compound  system  functional  remark  W 4f7/2 binding energy (referenced to the vacuum level of the adsorbate-free surface, calibrated to one measured line) [eV]
bare (0001) face of beta-Si3N4  W atom (bonded to 6 C) of intact adsorbed W(CO)6, 0.67 nm⁻² coverage  r²SCAN ΔSCF on r²SCAN+rVV10 geometries  its lab check passed, but had no case like this; the surface is metastable, as it has a lower form; its calibration, in a metal, may not carry over; less sure for a transition metal in a compound  35.01